DFT results

Q: What does DFT (LDA) give for an atomically thin sheet of CdH₂O₂?
A: The conduction band minimum below the vacuum level is 2.05 eV.

Task: estimate the HSE06@PBE result for monoclinic Ge₃O₈Si (P2/m).
Answer: calculated minimum direct band gap 3.993 eV

Task: estimate the optB88-vdW result for monoclinic BiMnTe₃ (C2/m).
Answer: formation energy per atom -0.08 eV/atom

Task: estimate the SevenNet-0 (machine-learned potential) result for rhombohedral Na₂NbO₆Ta (R3).
Answer: atomic volume 12.4 Å3/atom

Task: estimate the DFT (LDA) result for Ni2Y (Fd-3m).
Answer: formation energy per atom -0.47 eV/atom

Task: estimate the DFT-PBE result for trigonal AlMn₅Mo₃Ni₃ (P3m1).
Answer: largest local magnetic moment (spin contribution) 0.820 μB

Task: estimate the PET-OMat-S (machine-learned potential) result for trigonal HfN₃NbTi (P3m1).
Answer: Voigt–Reuss–Hill shear modulus 126.7 GPa, Young's modulus (Voigt–Reuss–Hill average) 327.6 GPa, elastic constant C11 413.6 GPa, elastic constant C12 158.2 GPa, elastic constant C13 212.5 GPa and elastic constant C33 385.3 GPa

Task: estimate the DFT-PBE result for cubic S₆WZn₃ (Fm3̄m) (remark: doubtful).
Answer: density of electronic states g(E) within roughly 0.2 eV on either side of the Fermi level 0.805 states/eV per atom

Task: estimate the rev-vdW-DF2 result for cubic Fe₄LaP₁₂ (Im3̄) ((001)-plane biaxial strain: +0.75%) (remark: doubtful).
Answer: density of electronic states g(E) within roughly 0.4 eV on either side of the Fermi level 0.295 states/eV per atom

Q: What does DFT-PBEsol give for trigonal Cr₂Te₃ (P3̄1c) ((0001)-plane biaxial strain: +2%)?
A: The lattice strain Δd/d0 of the (0001) planes is -1.840 %.

Q: What does LDA (VWN) give for Pt3Fe (Pm-3m) (on the lattice of Ni3Fe)?
A: The density of electronic states g(E) within roughly 0.2 eV on either side of the Fermi level is 1.263 states/eV per atom, the mean Fermi speed is 3.662 10⁵ m/s, the spin polarisation near the Fermi level is -7.95 % and the largest local magnetic moment (spin contribution) is 2.072 μB.
Measurements on unstrained Pt3Fe (phase not stated) find an ordered moment of 3.3 μB (for Fe).

Task: estimate the DFT-PBEsol result for layered hexagonal AlN (P6₃/mmc) (relaxed from P63/mmc).
Answer: density 3.482 g/cm3, mean nearest-neighbour distance 1.906 angstrom, cell length a 3.302 angstrom, length of lattice vector c 4.141 angstrom and minimum nearest-neighbour distance for Al 1.906 angstrom
Experiment gives AlN (point group 6mm, P63mc) a density of 3.26 g/cm³.

Task: estimate the DFT-PBE result for cubic NbW₃ (Pm3̄m).
Answer: density of electronic states g(E) within roughly 0.2 eV on either side of the Fermi level 1.449 states/eV per atom, mean Fermi speed 3.279 10⁵ m/s, polarization-averaged intraband plasma energy 7.450 eV and orientation-averaged ρλ product 4.806 10⁻¹⁶ Ω m²

Task: estimate the MACE-MPA-0 (machine-learned potential) result for HfNb2TiSi4 (R3m).
Answer: elastic constant C44 109.5 GPa, Poisson's ratio (Voigt–Reuss–Hill average) 0.277, speed of sound (longitudinal, polycrystalline) 5.710 km/s, transverse acoustic velocity vT in polycrystalline form 3.171 km/s and Debye characteristic temperature from elastic data 408.3 K

Task: estimate the DFT-PBE result for cubic BaO₆Ru₂Sr (Fm3̄m) (at 7.5 GPa).
Answer: cell length a 7.892 angstrom, density 7.068 g/cm3, mean nearest-neighbour distance 2.136 angstrom and average distance from the Ru site to its 6 nearest neighbors 1.973 angstrom

Task: estimate the PET-OMat-S (machine-learned potential) result for orthorhombic AlMo (Cmmm) (uniaxial strain ε = +1.5% along [100]) (remark: without LO-TO splitting).
Answer: highest Γ-point phonon frequency 353 cm⁻¹